DFT results

optB88-vdW run on Ba5V5O14 (P-3m1, trigonal), point defect Br_O (2-fold site), sublattice concentration 1/14 (remark: doubtful) finished: D(E) averaged from about 0.4 eV below to about 0.4 eV above EF = 0.579 states/eV per atom, spin polarisation of the electronic states near the Fermi level = -3.58 %, cell spin magnetic moment = 0.783 μ_B, highest spin magnetic moment among all atomic sites = 1.401 μ_B
GGA-PBEsol run on CsTlTaCl6 (P3m1, trigonal) (remark: doubtful: the cell and its end members may not have kept one structure) finished: mixing energy relative to Cs2TaCl6 and Tl2TaCl6 in the P-3m1 structure = 1.043 meV/atom
OFR2 run on TaCo2Ni (I-4m2, tetragonal), (100)-oriented surface, d_slab = 9.0 Å finished: WF = 4.49 eV
r²SCAN run on Sc3NbO (R-3m, rhombohedral), point defect Sn_Nb, sublattice concentration 1/7 finished: D(E) averaged from about 0.4 eV below to about 0.4 eV above EF = 0.846 states/eV per atom
HSE run on hexagonal LaH3O3, (0001)-oriented surface, d_slab = 3.8 Å finished: E_vac − E_CBM = 1.08 eV
r²SCAN run on CaRhN (P4/mmm, tetragonal), (110)-oriented surface, d_slab = 10.1 Å finished: surface energy γ = 0.84 J/m2
GGA-PBEsol run on 3C-silicon carbide (F-43m, cubic), point defect Mg_Si, sublattice concentration 1/27 finished: substitution energy = 4.42 eV
rVV10 run on NbMo2S2Se4 (Cm, monoclinic), 2D sheet, 1-layer slab finished: heat of formation = -0.68 eV atom⁻¹
r²SCAN run on MgAl2O4 spinel (Fd-3m), Pd substituting for Al, 1 in 16 finished: cell spin magnetic moment = 1 μ_B, highest spin magnetic moment among all atomic sites = 0.582 μ_B
r²SCAN run on Ti3In2Se6 (C2/m, monoclinic) finished: heat of formation = -1.06 eV atom⁻¹
HSE06+D3(BJ) run on As4Se3 (R-3m), Si substituting for As (3-fold site), 1 in 28 (remark: doubtful: it includes the strain energy of another functional's geometry) finished: substitution energy = 0.48 eV
HSE run on Hf3Ru4Ge (Pmmm, orthorhombic), point defect Si_Ge, sublattice concentration 1/4 finished: D(E) averaged from about 0.4 eV below to about 0.4 eV above EF = 0.092 states/eV per atom